DFT results

crystal & case & theory & remark & result \\
\hline
inelastic electron–SnH$_{2}$I collision yielding the anion I⁻ and a SnH$_{2}$⁺ cation made of loosely bound fragments in the gas phase & - & B2GP-PLYP-D3(BJ)//ωB97X-D3(BJ) & not checked against measurements & thermochemical threshold at 0 K 6.46 eV \\
amorphous HfO$_{2}$ on single-layer MoS$_{2}$ & O atom (bonded to 1 O at 1.46 Å and 2 Hf at 2.17 to 2.18 Å; 0.0 Å from the defect's centre; 1.8 Å into the amorphous HfO2 from the interface) at an O dangling bond (backed by two Hf) (charge +1; 1.8 Å into the amorphous HfO2 from the interface) in a stack & HSE06 ΔSCF on HSE06+D3(BJ) geometries & atoms' shifts narrowly missed their lab check; one small model of the interface & ΔE$_{B}$(O 1s) referenced to the average line position inside the a-HfO$_{2}$ layer without the defect 2.84 eV \\